Simulation summary

compound & space group & functional & result \\
\hline
Cm$_{2}$SiO$_{4}$(CO$_{3}$) & P-1 & DFT (r2SCAN) & principal component of the electric field gradient at the silicon site 1.51 ×10²¹ V/m²; EFG asymmetry parameter η at the Si site 0.74; principal component of the electric field gradient at the carbon site 3.05 ×10²¹ V/m²; EFG asymmetry parameter η at the C site 0.11 \\
orthorhombic Y$_{3}$Ge$_{5}$ & - & DFT (r2SCAN) & bulk elastic modulus 78 GPa \\
PrGdCu$_{2}$O$_{2}$S$_{2}$ & P4mm & r²SCAN shifted to the HSE06 gap & n$_{o}$(589 nm) 2.70; refractive index for 589 nm light polarised parallel to the c-axis 2.55 \\
reznitskyite (CaMgVO$_{4}$F) & - & r²SCAN + SOC & spin splitting of the valence band 0.00 meV; spin-splitting coefficient α$_{VB}$ 0.00 eV Å; spin splitting of the conduction band 0.00 meV; SOC-induced spin-splitting parameter α (conduction band) 0.00 eV Å \\
FrK$_{2}$CrO$_{4}$ & I-42m & r²SCAN+U & effective density of states for holes at T = 300 K 3.7e+20 per cm³; energy offset ΔE to the next same-spin valence band 2.38 eV; energy separation between the spin-up and spin-down valence-band maxima 2.36 eV \\
Ti2Mo4Ga3C3 & C2/c & DFT (r2SCAN) & density of states at the Fermi level 0.44 per eV per atom \\
Ba$_{2}$CaCu$_{4}$O$_{8}$ & Cmmm & DFT (r2SCAN) & bulk elastic modulus 108 GPa \\
BaYPuO$_{6}$ & P-31c & DFT (r2SCAN) & density-of-states mass of conduction electrons 13 m0; CB effective density of states at 300 K 1.2e+21 per cm³; energy separation to the next conduction band of the same spin 0.00 eV; spin splitting between the conduction band edges 0.15 eV; hole mass 4.1 m0; hole density-of-states effective mass 2.6 m0 \\
CoRu4Ir & Amm2 & DFT (r2SCAN) & atomic volume 13.2 Å³/atom \\
Ni2NbSb & P63/mmc & DFT (r2SCAN) & magnitude of the Nb quadrupole coupling constant 23.3 MHz; frequency of the uppermost Nb NQR line 3.88 MHz; principal component of the electric field gradient at the antimony site 0.33 ×10²¹ V/m²; EFG asymmetry parameter η at the Sb site 0.00; magnitude of the Sb quadrupole coupling constant 4.33 MHz; frequency of the uppermost Sb NQR line 1.30 MHz \\
Ni$_{7}$Ge & Fm-3m & DFT (r2SCAN) & bulk elastic modulus 209 GPa \\
BaNb$_{2}$O$_{4}$ & Pbcm & DFT (r2SCAN) & single-crystal elastic constant C11 321 GPa; single-crystal elastic constant C12 59.6 GPa; single-crystal elastic constant C13 108 GPa; single-crystal elastic constant C22 309 GPa; single-crystal elastic constant C23 52.3 GPa; single-crystal elastic constant C33 315 GPa \\
Li$_{2}$MnCr$_{2}$Ti$_{2}$(PO$_{4}$)$_{6}$ & P-1 & r²SCAN+U & principal component of the electric field gradient at the lithium site 0.147 ×10²¹ V/m²; EFG asymmetry parameter η at the Li site 0.40; magnitude of the Li quadrupole coupling constant 0.142 MHz; frequency of the uppermost Li NQR line 0.073 MHz; principal component of the electric field gradient at the manganese site -4.12 ×10²¹ V/m²; EFG asymmetry parameter η at the Mn site 0.63 \\
DyMn$_{2}$Ge$_{2}$ & I4/mmm & DFT (r2SCAN) & closest Mn–Ge contact distance 2.50 angstrom; closest Dy–Ge contact distance 3.14 angstrom \\
BaRh$_{2}$Zn$_{3}$ & Cmcm & DFT (r2SCAN) & bulk elastic modulus 85 GPa \\
BaYAgTe$_{3}$ & C2/m & r²SCAN+rVV10 shifted to the HSE06 gap & theoretical onset energy in excess of the band gap E$_{g}$ 0.63 eV; direct absorption edge (α = 10 μm⁻¹) 2.66 eV; 589 nm absorption coefficient due to k-conserving transitions 2.3 per μm; photovoltaic efficiency limit of a 0.5 μm film from direct optical transitions 17.9 % \\
BaSrNbO$_{4}$ & I4mm & DFT (r2SCAN) & principal component of the electric field gradient at the barium site -6.45 ×10²¹ V/m²; EFG asymmetry parameter η at the Ba site 0.00; magnitude of the Ba quadrupole coupling constant 36.8 MHz; frequency of the uppermost Ba NQR line 18.4 MHz; principal component of the electric field gradient at the strontium site -4.00 ×10²¹ V/m²; EFG asymmetry parameter η at the Sr site 0.00 \\
CaAgAsO$_{4}$ & Cmcm & r²SCAN + SOC & spin splitting of the valence band 0.00 meV; spin-splitting coefficient α$_{VB}$ 0.00 eV Å; spin splitting of the conduction band 0.00 meV; SOC-induced spin-splitting parameter α (conduction band) 0.00 eV Å \\
Cs4UNp3Se8 & R-3m & r²SCAN+rVV10 & density of states at the Fermi level 0.042 per eV per atom \\
Mn(H2PO4)2·4H2O & P-1 & r²SCAN+U+rVV10 & number of 2p electrons per oxygen atom in filled states 5.0; centroid of the occupied O 2p PDOS (E$_{VBM}$ = 0) -4.68 eV \\
V$_{12}$ZnAl$_{3}$ & Pmmm & DFT (r2SCAN) & net spin moment 0.48 μB/atom \\
RbBiCdSe$_{3}$ & P2$_{1}$/m & r²SCAN+rVV10 & closest Cd–Se contact distance 2.63 angstrom; closest Bi–Se contact distance 2.74 angstrom; closest Rb–Se contact distance 3.45 angstrom \\
FeIr2Ge4 & C2/m & DFT (r2SCAN) & principal component of the electric field gradient at the iron site -4.35 ×10²¹ V/m²; EFG asymmetry parameter η at the Fe site 0.75 \\
NbAl2 & Cmcm & DFT (r2SCAN) & density of states at the Fermi level 0.30 per eV per atom \\